Simulation summary

According to PBE, orthorhombic WTiO₄ (space group Cmmm) has an a of 6.685 Å, a unit-cell parameter b of 6.925 Å, a c of 2.875 Å, a density of 7.378 g/cm^3 and an average nearest-neighbor distance ⟨d_NN⟩ of 1.992 Å.
According to PBE, trigonal Pd₅Hg (space group P3m1) (-1% (11-20) biaxial strain) has an a of 2.870 Å, a c of 26.98 Å, a density of 12.49 g/cm^3, an average nearest-neighbor distance ⟨d_NN⟩ of 2.777 Å, a minimum first-shell coordination distance d_min of Hg of 2.861 Å and a first-shell Hg bond distance (max.) of 2.925 Å.